When gaseous Mn(OAc) (name: (acetato)manganese) is calculated with G0W0@ωB97X-D3(BJ)//ωB97X-D3(BJ) (remark: not checked against measurements), the binding energy of occupied level 13, counted from the highest, with levels of like energy grouped is 16.1 eV, the binding energy of occupied level 14, counted from the highest, with levels of like energy grouped is 16.2 eV, the binding energy of occupied level 15, counted from the highest, with levels of like energy grouped is 16.5 eV, the binding energy of occupied level 16, counted from the highest, with levels of like energy grouped is 18.4 eV, the binding energy of occupied level 17, counted from the highest, with levels of like energy grouped is 24.2 eV and the binding energy of occupied level 18, counted from the highest, with levels of like energy grouped is 30.1 eV. We ran r2SCAN-D4/SMD//B3LYP-D4 on Si-Si oxidation in SiHF2-SiH3 (Si cluster model) by aqueous H2O2 + HCl (3 additional explicit water molecules, 1 M preassociated etchant, stepwise oxidation) (remark: this method missed its lab check; the change with temperature is unreliable) and found that its lg(k/s⁻¹) per bond from Eyring theory at 80 °C and c(preassociated etchant) = 1 mol/L is 5.8. We ran r2SCAN on O trapped at a vacancy of Ta in Ta2C [P-3m1] (O next to 5 Ta and 1 C, host C displaced off the lattice sites) (remark: rough, from a coarse k-mesh) and found that its defect relaxation volume is -1.0 Å³. We ran r2SCAN-D4//ωB97X-D3(BJ) on the gas-phase ligand exchange MoCp2Cl2 + AlCl3 → MoCpCl3 + AlCpCl2 (remark: not checked against measurements; spin-contaminated) and found that its H(TS) − ΣH(isolated starting reactants) at 298 K for step 2 of 2 on the singlet path is 59.8 kJ mol⁻¹. When a strontium dopant on a bismuth site (SrBi) in rhombohedral Bi2Se3 [R-3m] is calculated with DD-RSH-CAM + a hydrogenic model with r2SCAN's band mass (remark: spin-orbit coupling matters here, and is left out; this method missed its lab check), the acceptor ionization energy (0/-) is 0.00 eV and the E_CBM - E(0/-) is 0.75 eV. We ran binary-encounter-Bethe (BEB) theory on G0W0 levels//ωB97X-D3(BJ) on gaseous Al(OEt)2 (name: diethoxoaluminium) (remark: not checked against measurements) and found that its peak position of the electron-impact ionization cross section is 76 eV. When ZnO [P63mc] (wurtzite, uniaxial strain perpendicular to the (0001) plane, in-plane lattice parameters fixed) is calculated with r2SCAN (remark: on a k-mesh that may miss the band edges), the calculated energy gap Eg at tensile strain ε = 0% is 1.23 eV, the calculated energy gap Eg at tensile strain ε = 1.2% is 1.20 eV, the calculated energy gap Eg at tensile strain ε = 3% is 1.14 eV, the calculated energy gap Eg at tensile strain ε = 6% is 1.04 eV, the calculated energy gap Eg at tensile strain ε = 9% is 0.92 eV and the calculated energy gap Eg at tensile strain ε = 12% is 0.81 eV. We ran a collision-limit estimate on ωB97M-V//PBE0-D3(BJ) on the gas-phase reaction Ti(NCO)(OMe)3 → Ti(OMe)3 + NCO (remark: not checked against measurements) and found that its log10(k∞,max/s⁻¹) at 200 °C is -25.7, its log10(k∞,max/s⁻¹) at 300 °C is -17.8 and its log10(k∞,max/s⁻¹) at 400 °C is -12.2.